First-principles data

LAK on r²SCAN geometries gives Ge (Fd-3m) with P on 0.781% of the Ge sites (3.4×10²⁰ cm⁻³) (periodic array of neutral dopants, at the undoped r2SCAN lattice, no spin-orbit coupling, conduction band edge taken at L) (remark: not checked against measurements) an energy of the conduction valley at Γ relative to the band edge (undoped host) of 0.032 eV, a change on doping in the energy of the conduction valley at Γ relative to the band edge of -0.026 eV, an energy of the conduction valley at 0.81 of the way from Γ to X relative to the band edge (undoped host) of 0.300 eV and a change on doping in the energy of the conduction valley at 0.81 of the way from Γ to X relative to the band edge of 0.006 eV. r²SCAN+rVV10//rev-vdW-DF2 predicts that SiH2I adsorbed on the Si-terminated (10-11) surface of hexagonal MoSi2 (remark: the same calculation in rev-vdW-DF2 missed its lab check; the surface itself rearranges; some starts fell apart, so it may be short-lived) has a formation energy (against SiH4(g), HI(g) and H2(g)) of -1.87 eV. r²SCAN+rVV10 predicts that the reaction MoF6 → MoF5* + F* at a full inhibitor layer of acetic acid (bound by AcOH → C2H3O2* + ½ H2; 7.4 per nm²) on pristine W(110) (slab cell with a surface area of 1.48 nm²) (remark: not checked against measurements; the inhibitors move aside, over an unknown barrier) has a reaction energy (from the separated reactants to the adsorbed products) of -0.55 eV. r²SCAN+rVV10 predicts that P21/c-phase HfO2 with an uncompensated oxygen-vacancy concentration of 3.12% of oxygen sites (epitaxially constrained to the polar phase's -2% biaxially strained (111) plane, in its own most stable orientation, Hf32O62 cell) (remark: not checked against measurements; the monoclinic phase is strongly distorted) has a shortest edge of the pseudocubic cell of 5.017 Å, a middle edge of the pseudocubic cell of 5.137 Å and a longest edge of the pseudocubic cell of 5.320 Å. LAK on r²SCAN geometries predicts that a Ga atom (bonded to 4 O; 3.87 Å from the defect) (the lower in coupling of 2 such) at an O vacancy holding one H (charge +1; as H on metal; the missing O was bonded to 2 In and 1 Zn; nearest metals Zn at 1.8 Å, In at 2.1 Å, In at 2.1 Å, Ga at 3.3 Å and Zn at 3.5 Å) in amorphous InGaZnO4 (cooled at 3 K/ps) (remark: such values missed their lab check; a learned potential made the glass) has a quadrupole coupling C_Q of ⁷¹Ga of -27.3 MHz. LDA gives P42/nmc tetragonal ZrO2, Al on 12.5% of cation sites, compensating O vacancies on 3.12% of O sites (stress-free, Zr28Al4O62 SQS supercell, one configuration) (remark: the same calculation in r2SCAN+rVV10 missed its lab check; the polar phase is strongly distorted; the tetragonal cell is distorted, and is tetragonal only on average) an energy relative to the polar Pca21 phase of -40.7 meV per formula unit. r2SCAN gives (O2)_i in a-GaZnO (Ga:Zn = 5:1) (adjacent to a void, where the charge 0 state is a triplet O2 molecule with no metal bound to either O, Fermi energy at the conduction band edge, relative to gaseous O2) (remark: a learned potential made the glass; not checked against measurements, and a related check on crystals missed; without dispersion; one site in one model) a formation energy (charge 0) of 0.64 eV, a formation energy (charge -1) of -0.04 eV and a formation energy (charge -2) of -0.75 eV. harmonic transition-state theory on optB88-vdW//rev-vdW-DF2 gives N2O* → NO* + N* on Cu(111) (remark: the same calculation in rev-vdW-DF2 missed its lab check on barriers) a log10 of the forward rate constant in s⁻¹ (200 °C) of -3.4, a log10 of the forward rate constant in s⁻¹ (300 °C) of -1.0, a log10 of the forward rate constant in s⁻¹ (400 °C) of 0.8, a log10 of the backward rate constant in s⁻¹ (300 °C, per site at unit coverages) of 8.8 and a log10 of the reaction probability per collision from the gas (300 °C) of -13.5. r2SCAN gives an O atom (bonded to 1 In and 3 Zn; 3.69 Å from the defect) at an O vacancy holding one H (charge -1; as H on metal; the missing O was bonded to 2 In and 2 Zn; nearest metals In at 1.6 Å, In at 1.9 Å, In at 2.5 Å, Zn at 2.5 Å and Zn at 2.8 Å) in amorphous In-Ga-Zn oxide (In:Ga:Zn = 5:1:6) (remark: not checked against measurements; a learned potential made the glass; it may ionize in a larger cell; metals trap two of the electrons, and in HSE06 such forms are almost never as stable as charge +1; includes a lasting rearrangement of the glass; without the cell's charged background, about 0.2 eV higher per unit of positive charge; with the core hole its sign may differ) an initial-state O 1s binding-energy shift (relative to its element's mean in the defect-free film) of -0.08 eV and an initial-state O 1s binding-energy shift (relative to the same atom without the defect) of -0.08 eV. RPBE//rev-vdW-DF2 predicts that the reaction COH* → OH* + C* on Co(0001) has an activation barrier from the adsorbed reactant of 1.68 eV. scalar-relativistic LDA gives an isolated pair of neutral Cu and Tc atoms (lowest electronic state found, relative to the separate atoms) (remark: not checked against measurements) an interaction energy (0.7 Å apart) of 558.0 eV, an interaction energy (0.8 Å apart) of 319.3 eV, an interaction energy (0.9 Å apart) of 190.7 eV, an interaction energy (1 Å apart) of 116.3 eV, an interaction energy (1.1 Å apart) of 71.25 eV and an interaction energy (1.2 Å apart) of 43.48 eV. r2SCAN gives an In atom (bonded to 6 O at 2.05 to 2.28 Å) in amorphous indium gallium zinc oxide with an atomic ratio of In:Ga:Zn = 10:1:1 (defect-free, melt-quenched sample 2) (remark: such values missed their lab check, which had only other elements; a learned potential made the glass) a quadrupole coupling C_Q of ¹¹⁵In of -323 MHz and a field-gradient asymmetry η of 0.57.